DFT results

- conversion of adsorbed Ti(NH)F4 and adsorbed hydrogen into adsorbed Ti(NH)F3 and adsorbed HF on N/Ti-terminated TiN(100): rev-vdW-DF2 (remark: a reactant or product has no intact minimum) Ti-F distance in the transition state (breaking bond) 3.46 Å, F-H distance in the transition state (forming bond) 0.98 Å, magnitude of the transition state's imaginary frequency (rigid slab) 77 cm-1, net Bader charge on the adsorbate in the transition state -0.94 e, zero-point correction to the forward barrier 0.10 eV